Computed values

[TASK on r²SCAN geometries] SnO2 (P42/mnm) doped on the O site at an atomic ratio I/(I+O) of 2.08% (1.1×10²¹ cm⁻³), neutral dopants in periodic images, cell of undoped host at r2SCAN, C_s, no SOC (remark: the same calculation in HSE06 missed its lab check; another form is close in energy, and other methods may prefer it): computed change in the band gap (undoped host with as many electrons in jellium) = -0.021 eV, rise of the absorption edge (undoped host with as many electrons in jellium) = 1.390 eV, optical effective mass (undoped host with as many electrons in jellium) = 0.412 m_e, unscreened plasma energy (undoped host with as many electrons in jellium) = 1.96 eV
[r2SCAN meta-GGA] ZnSe (space group F-43m) doped with 6.9×10²⁰ cm⁻³ N occupying 3.12% of the Se sublattice, neutral dopants in a periodic supercell, undoped r2SCAN lattice parameters, without SOC (remark: the same calculation in HSE06 missed its lab check): computed change in the band gap (undoped host with as many holes in jellium) = 0.019 eV, rise of the absorption edge (undoped host with as many holes in jellium) = 0.290 eV, optical effective mass (undoped host with as many holes in jellium) = 0.698 m_e, unscreened plasma energy (undoped host with as many holes in jellium) = 1.16 eV
[LAK on r²SCAN geometries] AlSb (F-43m) with Mg on 1.56% of the Al sites (2.7×10²⁰ cm⁻³), periodic array of neutral dopants, at the undoped r2SCAN+rVV10 lattice, no spin-orbit coupling (remark: the same calculation in HSE06 missed its lab check): computed change in the band gap (undoped host with as many holes in jellium) = 0.007 eV, optical effective mass (undoped host with as many holes in jellium) = 0.406 m_e, unscreened plasma energy (undoped host with as many holes in jellium) = 0.953 eV
[TASK on r²SCAN geometries] MgZnO2:Sb (space group Pmc2₁) with Sb substituting 6.25% of Mg, [Sb_Mg] = 1.3×10²¹ cm⁻³, long-range-ordered alloy, q = 0 dopant with periodic images, r2SCAN lattice of the undoped host, site point group m, no SOC (remark: the same calculation in HSE06 missed its lab check; another form is close in energy, and other methods may prefer it): computed change in the band gap (undoped host with as many electrons in jellium) = -0.095 eV, rise of the absorption edge (undoped host with as many electrons in jellium) = 0.948 eV, optical effective mass (undoped host with as many electrons in jellium) = 0.512 m_e, unscreened plasma energy (undoped host with as many electrons in jellium) = 1.89 eV